DFT results

Calculations on Pb4Co6Li in R-3m with DFT (PBE) yield a magnetization M of 0.0 μB/atom.
With DFT (PBE), we obtain for Mn6Ta7B2C6 in P6/m a magnetization M of 0.0 μB/atom.
With TPSS, we obtain for Ni2PdCo in Pmm2 a magnetization M of 0.9 μB/atom.
Calculations on Fe3Mn2 in Fmmm (-3.6% biaxial strain in the (001) plane, other dimensions held) with optB88-vdW yield a magnetization M of 1.4 μB/atom.
Calculations on MoCr6Ca4O16 in Fmm2 with PBE+U yield a magnetization M of 0.0 μB/atom.
With PBE+U, we obtain for Li2MnVF7 in Imma a magnetization M of 0.3 μB/atom.
With DFT (PBE), we obtain for Co3Ni4Ag in P2/m a magnetization M of 1.0 μB/atom.
Calculations on Co2OS in P-4m2 (spins ferromagnetic) with r2SCAN meta-GGA yield a magnetization M of 0.5 μB/atom.
With DFT (PBEsol), we obtain for elemental manganese (Mn) in Im-3m (remark: not the ground state) a magnetization M of 0.8 μB/atom.
With WC, we obtain for L12 FeNi3 a magnetization M of 1.2 μB/atom. Experiment gives it a saturation moment per atom of 1.2 μB (Cu3Au type, 0 K, ordered state).
With HSE06 hybrid DFT, we obtain for Li2VSe2 in P-4m2 a magnetization M of 0.6 μB/atom.
Calculations on Ru2PbSrO6 in I-42m with DFT (PBE) yield a magnetization M of 0.4 μB/atom.
With DFT (PBE), we obtain for FeZrBa2O6 in Fm-3m (remark: doubtful) a magnetization M of 0.4 μB/atom.
Calculations on VCo2Ge in Fm-3m (at 4 GPa) with DFT (PBEsol) yield a magnetization M of 0.7 μB/atom.
Calculations on RbNiMo2O8 in P-3m1 with r2SCAN meta-GGA yield a magnetization M of 0.1 μB/atom.
With DFT (PBEsol), we obtain for Ti2BaSb2S in P4/mmm a magnetization M of 0.3 μB/atom.
With PBE+U, we obtain for NaGeVO5 in C2/c a magnetization M of 0.0 μB/atom.
Calculations on Pt3FeB4 in Pm with DFT (PBEsol) yield a magnetization M of 0.1 μB/atom.
With PW91, we obtain for AuNi2Ir in Pmmm (remark: doubtful) a magnetization M of 0.2 μB/atom.
Calculations on CrNi2P2O9 in Iba2 with r2SCAN meta-GGA yield a magnetization M of 0.0 μB/atom.
Calculations on FePd in R-3m with r2SCAN+rVV10 yield a magnetization M of 1.7 μB/atom. Experimentally, FePd (disordered fcc, Fm-3m) has a saturation moment per atom of 1.5 μB (298 K, atomically disordered).
With PBE+D3(BJ), we obtain for ReMo2WS8 in P3m1 (+2.25% biaxial strain in the (0001) plane, other dimensions held) a magnetization M of 0.0 μB/atom.
Calculations on PtCo3Rh in R3m (+1.6% biaxial strain in the (0001) plane) with DFT-LDA yield a magnetization M of 1.1 μB/atom.
With DFT (PBE), we obtain for VCr2O6 in Cmmm a magnetization M of 0.6 μB/atom.